Computed values

formula; system; theory; remark; segregation energy at the most stable site, relative to a substitutional site in bulk CoSi (negative = favorable segregation) [eV]
As substituting for Si at the coincidence interface of B20 CoSi(001) with Ti-terminated TiN(111); one solute atom per 1.15 nm², matched at 6:15 surface cells, rotated by 0°, TiN strained by 1.5% and -2.4%; RPBE; "not checked against measurements; an idealized interface, with no sites tried inside the TiN; the interface was relaxed in a higher electronic state"; -0.81